crystal, space group, case, theory, remark, result, measured
Fe3Ni, -, "thin (111)-oriented layer, about 8 Å thick, with Mo for the outermost Fe", PBEsol, -, E_vac − EF 5.27 eV, -
Fe2CoPt, Immm, "(010) surface, 4.3 Å film", LDA, -, net spin moment 2.00 μB/atom, -
HfTi6N7, P-1, "neutral Ti vacancy (site 2 of 3), 28-atom cell", r2SCAN, -, "near-Fermi-level density of states (DOS, window half-width ≈ 0.4 eV) 0.336 states/eV per atom", -
monoclinic aluminum orthoniobate(100), -, 17.5 Å film, PBE, -, electron affinity 4.40 eV, -
3R-MoS2, R3m, -, LDA, doubtful: it includes the strain energy of another functional's geometry, E_f -1.10 eV per atom, "MoS2 (P63/mmc): formation enthalpy -276.1 kJ/mol (single crystal, 298 K)"
orthorhombic InGaAlAs3(010), Imm2, 10.3 Å film, PBEsol, -, electron affinity 4.33 eV, -
CoPt, -, "thin (11-20)-oriented layer, about 8 Å thick ({110} on the underlying cubic axes)", r2SCAN, -, E_vac − EF 4.78 eV, -
Ga12SbTe8Se3, Cm, close pair, PBE+D3, doubtful: it includes the strain energy of another functional's geometry, pair interaction energy E_int (negative values indicate attraction) -0.065 eV, -